Computed values

r2SCAN+rVV10 gives an anatase cell of 8 TiO<sub>2</sub> units with 4 of its titanium atoms replaced by tellurium (stress-free P1 structure, one SQS configuration) (remark: not checked against measurements; the anatase cell is partly reconstructed; functionals give different forms of the anatase cell) an average length of the bonds to tellurium of 1.930 Å, an effective number of nearest neighbors around Te of 3.3, an average length of the bonds to titanium of 1.916 Å and an effective number of nearest neighbors around Ti of 5.1.